DFT results

Compound & Symmetry & System & Theory & Remark & Result \\
\hline
CoPd4Al5 & P4/mmm & - & PBEsol+DMFT & - & largest lasting magnetic moment of any d shell in the paramagnetic regime 0.319 Bohr magnetons; largest instantaneous d-shell magnetic moment 1.328 Bohr magnetons; quasiparticle mass renormalization 1.333 \\
Al4PSb3 & R3m & neutral Al vacancy (site 1 of 4), 32-atom cell & r²SCAN & - & mean radial displacement of the defect's first coordination shell (positive outward) -0.204 Å; largest displacement magnitude among host-lattice atoms 0.243 Å \\
orthorhombic Zn6SeTe5 & Pmm2 & cadmium on the zinc site (site 1 of 4), 1 in every 12 substituted & r²SCAN & - & substitution energy E_sub 0.10 eV \\
rhombohedral Sc2BiSe & R-3m & - & r²SCAN & - & atomic volume 23.6 Å³/atom \\
tetragonal La2Pd5Zn2 & P4/mmm & neutral lanthanum monovacancy (16-fold site), supercell size: 36 atoms & HSE & - & density of states N(E) averaged over approximately EF ± 0.4 eV 0.306 states/eV per atom \\
GaAl5P2As4 & P3m1 & - & HISS & - & calculated largest gap near EF 2.262 eV; calculated energy separation between the highest filled and lowest empty states 2.262 eV \\
tetragonal Ti3MoGa2 & P4/mmm & - & r²SCAN & - & cell length a 3.221 Å; c 9.097 Å; volumetric mass density 6.667 g/cm³; mean nearest-neighbour (NN) spacing 2.723 Å; separation of the closest pair of atoms 2.701 Å \\
tetragonal ZrNi2Si2 & I4/mmm & tin on the silicon site, 1 in every 10 substituted & r²SCAN+rVV10+SOC & - & density of states N(E) averaged over approximately EF ± 0.4 eV 0.570 states/eV per atom \\
tetragonal Hf2CrIn & P4/mmm & cadmium on the indium site, 1 in every 8 substituted & HSE & - & density of states N(E) averaged over approximately EF ± 0.4 eV 0.416 states/eV per atom \\
tetragonal Ti5Co4Al & P4/mmm & - & r²SCAN & doubtful: it relaxed to a cell whose proportions differ from the given one's by over 8% & atomic volume 13.9 Å³/atom \\
cubic Ba4Fe3PbO12 & Im-3m & calcium on the barium site, 1 in every 8 substituted & r²SCAN & doubtful & degree of spin polarisation around EF 72.28 % \\
monoclinic ZrTe3 & P21/m & freestanding sheet, 3-layer & r²SCAN+D3(BJ) & doubtful & work function Φ 4.92 eV \\